When the reaction O-H* + RuO4 → O-RuO3(OH)* on methylated amorphous SiO₂ with 2.8 × 10¹⁴ Si-CH₃/cm² and 1.4 × 10¹⁴ OH/cm² (SiOCH model) (in-plane cell area 1.45 nm², pressure of the gas 10 Pa) is calculated with transition-state theory on rev-vdW-DF2//r²SCAN+rVV10 (remark: this method missed its lab check on sticking probabilities; a lower, reacted state exists; one patch of a glass that a learned potential made; the product can fall back, so it assumes a further step that takes 1 s; the slab may have a lower form; with estimated vibrations), the log10 of the net rate per site in s⁻¹, ignoring competing reactions (150 °C) is -22.4, the log10 of the net rate per site in s⁻¹, ignoring competing reactions (250 °C) is -20.6, the log10 of the net rate per site in s⁻¹, ignoring competing reactions (350 °C) is -19.4 and the log10 of the net rate per site in s⁻¹, ignoring competing reactions (450 °C) is -18.4.
We ran HSE06 on r²SCAN geometries on a Ga atom (bonded to 4 O; 3.74 Å from the defect) at an O vacancy (charge 0; the missing O was bonded to 2 In, 1 Ga and 1 Zn; nearest metals Ga at 1.4 Å, In at 2.0 Å, Zn at 2.5 Å, In at 2.7 Å and Zn at 3.2 Å) in amorphous InGaZnO4 (remark: such values missed their lab check; a learned potential made the glass) and found that its quadrupole coupling C_Q of ⁷¹Ga is 21.3 MHz.